Formula	Space group	System	Functional	Remark	Result
rhombohedral AgTlO₂(112̄0) surface	R3̄m, No. 166	3.4-Å-thick slab	r²SCAN+D4	-	E_surf 0.7 J/m2
NiAs-type BaO	-	point defect P(O), sublattice concentration 1/24	N12	-	total magnetic moment per cell 1 Bohr magnetons; maximum site-projected spin moment 0.286 Bohr magnetons
Sc4Ru2NiGa	R-3m	neutral Sc-on-Ni antisite, 32-atom cell, from the pure elements	PET-OMat-S (machine-learned potential)	-	formation energy 1.7 eV
tetragonal LaCoBN	P4/nmm, No. 129	-	PBEsol	-	bulk modulus B_0 178 GPa
hexagonal Nb₂MoVS₈	P6̄m2, No. 187	point defect P(S) (site 2 of 4), sublattice concentration 1/24	HSE06+D3(BJ)	doubtful	total magnetic moment per cell 8.806 Bohr magnetons
trigonal InGeGaTe₃	P3m1, No. 156	point defect V(Te)[0] (next to 3 Ga and 3 In), 24-atom simulation cell	MS0	-	density of states N(E) averaged over approximately E_F ± 0.4 eV 0.372 states/eV per atom
CsCdTlCl6	P312	neutral Cl vacancy, 27-atom cell	HSE06	-	mean radial shift ⟨Δr⟩ of the defect's first neighbours (negative if inward) 0.375 Å; maximum atomic displacement in the host lattice 0.600 Å
hexagonal Y₂Cu₂Te	P6̄m2, No. 187	point defect Mn(Cu) (site 2 of 2), Mn doping level: 25%	HSE06	doubtful	total magnetic moment per cell 3.656 Bohr magnetons
orthorhombic CsRb₂MgBr₅(1 0 0) surface	Immm, No. 71	7.9-Å-thick slab	HSE06	-	calculated band gap 4.0 eV
monoclinic HgZn₂S₃	P2₁, No. 4	point defect Ag(Hg), sublattice concentration 1/4	r²SCAN+D4	-	energy of substitution 0.8 eV
tetragonal FePt₅Zn₄(1 1 0) surface	P4/mmm, No. 123	4.0-Å-thick slab	HSE06	-	calculated band gap 0.0 eV
stannite Ag₂CdSnSe₄	-	point defect P(Se), sublattice concentration 1/20	HSE06	doubtful	calculated widest band gap in the vicinity of the Fermi level 0.644 eV; calculated gap between the highest occupied and lowest unoccupied levels 0.644 eV
Ge5Si7	P2	Bi substituting for Ge (site 1 of 3), 1 in 10	r2SCAN	-	energy of substitution 1.6 eV
tetragonal Sr₂CuGaO₃S	P4/nmm, No. 129	-	MACE-MPA-0+D3(BJ) (machine-learned potential)	-	V/N 15 Å³/atom
monoclinic CaMg₂Zn₉(1 0 0) surface	C2/m, No. 12	12.7-Å-thick slab	HSEsol	-	work function Φ 4.3 eV
monoclinic RhAs₂(0 0 1) surface	P2₁/c, No. 14	11.2-Å-thick slab	PBEsol	-	E_surf 1.2 J/m2
K4CdBr6	R-3c	neutral Br vacancy, 44-atom cell, from the pure elements	r²SCAN+D3(BJ)-ATM	doubtful: it includes the strain energy of another functional's geometry	formation energy 3.7 eV
trigonal Sn₅Te₇	P3̄m1, No. 164	-	r2SCAN	-	density of states N(E) averaged over approximately E_F ± 0.4 eV 0.475 states/eV per atom
monoclinic ordered Cd₀.₇₅Zn₀.₂₅S₀.₇₅Se₀.₂₅	Cm, No. 8	point defect Cu(Zn), sublattice concentration 1/4	PBEsol	-	energy of substitution 1.7 eV
B2 VRu	Pm3̄m, No. 221	point defect Mo(Ru), sublattice concentration 1/16	r²SCAN+rVV10	-	energy of substitution -0.5 eV
monoclinic Rb₂PdHg₂Cl₈	C2/m, No. 12	point defect Se(Cl) (1-fold site), sublattice concentration 1/16	PBEsol	-	energy of substitution 1.7 eV
Cu3Si	Pm-3m	(111) surface, 4.2 Å film	r2SCAN	-	density of states N(E) averaged over approximately E_F ± 0.2 eV 0.436 states/eV per atom
hexagonal Bi₂Ge₃O₉	P6₃/m, No. 176	point defect Ir(Ge), sublattice concentration 1/6	mTASK	-	total magnetic moment per cell 1 Bohr magnetons; maximum site-projected spin moment 0.640 Bohr magnetons
MgMoF6	C2/m	sheet, 1 layer	CHGNet 0.3.0+D3(BJ) (machine-learned potential)	-	cleavage energy 0.2 J/m2
FePtCu2	I-4m2	-	PBEsol	-	density of states N(E) averaged over approximately E_F ± 0.2 eV 0.764 states/eV per atom; Fermi-surface average of v_F 2.902 10⁵ m/s; DOS spin polarization near E_F -61.05 %; G_H 66.57 GPa; aggregate Young's modulus Y (VRH) 179.7 GPa; elastic stiffness coefficient c11 244.8 GPa
CrMn5	Amm2	-	PBEsol	-	density of states N(E) averaged over approximately E_F ± 0.4 eV 1.554 states/eV per atom
rhombohedral Ca₄Pt₃Ag	R3̄m, No. 166	point defect Ca(Pt)[0] (8-fold site), 32-atom simulation cell	HSE06	-	density of states N(E) averaged over approximately E_F ± 0.4 eV 0.320 states/eV per atom
rhombohedral Ga₄BP₅(112̄0) surface	R3m, No. 160	3.7-Å-thick slab	PET-OMat-S (machine-learned potential)	-	E_surf 0.5 J/m2
NaGaO2	I-42d	Li substituting for Na, 1 in 8	LDA	doubtful: it includes the strain energy of another functional's geometry	energy of substitution -0.3 eV
monoclinic Au₇Al₅	C2/m, No. 12	point defect Pd(Au) (next to 4 Al and 9 Au), sublattice concentration 1/21	r2SCAN	-	density of states N(E) averaged over approximately E_F ± 0.4 eV 0.253 states/eV per atom
monoclinic TaNi₂Te₃	P2₁/m, No. 11	free-standing 2D crystal, 1-layer	MS1	-	density of states N(E) averaged over approximately E_F ± 0.2 eV 0.384 states/eV per atom
γ-VH2	Fm-3m	W substituting for V, 1 in 16	HSE06	doubtful: it includes the strain energy of another functional's geometry	energy of substitution 1.7 eV